DFT results

an isolated pair of neutral Ga and Nb atoms, lowest electronic state found, head-on collision, by centre-of-mass energy | scalar-relativistic Hartree-Fock (remark: not checked against measurements) | turning-point distance for a collision energy of 1000 eV: 0.613 angstrom | turning-point distance for a collision energy of 3000 eV: 0.4344 angstrom
low-cristobalite SiO₂(101) with 4.9 single silanol groups per square nanometre, reaction O-GaMe2* → O-Ga(CH2)* + CH4 (hydrogen transfer between ligands; following O-H* + GaMe3 → O-GaMe2* + CH4; the grafted Ga is bonded to one O and one OH of the surface), 1.63 nm² slab cell | RPBE//r²SCAN+rVV10 (remark: not checked against measurements; a lower path may exist) | activation energy: 3.55 eV
InH₃(OH₂) → InH₃ + H₂O (gas phase) | r²SCAN-D4//ωB97X-D3(BJ) (remark: not checked against measurements) | bond dissociation energy (BDE) at 0 K: 0.46 eV
amorphous In-Ga-Zn-O (In:Ga:Zn = 1:3:6), Zn atom (bonded to 4 O; 2.89 Å from the defect) at an O vacancy holding one H (charge -1; as H on metal; the missing O was bonded to 1 Ga and 3 Zn; nearest metals Zn at 1.4 Å, Zn at 1.4 Å, Zn at 1.6 Å, Zn at 3.4 Å and Zn at 3.4 Å) | HSE06 on r²SCAN geometries (remark: such values missed their lab check; a learned potential made the glass; metals trap two of the electrons, and in HSE06 such forms are almost never as stable as charge +1; the sign means little, as η is near 1) | QCC C_Q for Zn-67: 36.2 MHz
adsorbed Cl atom on Rh(111) | detailed balance with unit sticking on optB88-vdW//rev-vdW-DF2 (remark: the same calculation in rev-vdW-DF2 missed its lab check on binding energies) | log10 of the thermal desorption rate constant k_des in s⁻¹ at 200 °C: -22.5 | log10 of the thermal desorption rate constant k_des in s⁻¹ at 300 °C: -16.1 | log10 of the thermal desorption rate constant k_des in s⁻¹ at 400 °C: -11.6
adsorbed indium cluster of 5 atoms on clean ZrN(100), lowest-lying isomer found, unreacted with the support | r²SCAN+rVV10 (remark: this method missed its lab check) | energy gain per atom on clustering of isolated adatoms (positive if clustering is favourable): 0.27 eV | energy required to detach a single atom from the cluster onto the bare surface as an isolated adatom: 0.03 eV | cohesive energy per atom of the adsorbed cluster, including its bonding to the surface, vs. free atoms (positive = bound): 2.87 eV | fragmentation energy, N → 3 + 2 atoms, both fragments adsorbed: 0.10 eV
monoclinic (P21/c) ZrO2 with Ti on 6.25% of the cation sites, clamped to the polar phase's (111) plane at +2% biaxial strain, in its own lowest orientation, one quasi-random Zr30Ti2O64 cell | r²SCAN+rVV10 | effective coordination of Ti atoms: 6.1 | mean bond distance of Ti to its bonded neighbours: 2.025 angstrom | effective coordination of Zr atoms: 6.7 | mean bond distance of Zr to its bonded neighbours: 2.138 angstrom | effective coordination of O atoms: 3.4 | mean bond distance of O to its bonded neighbours: 2.127 angstrom
AlFI/Al₃Ti(110) (Al-terminated) | optB88-vdW//rev-vdW-DF2 (remark: the same calculation in rev-vdW-DF2 missed its lab check) | ΔE_form (ref. Al(s), HF(g), HI(g), H₂(g)): -3.88 eV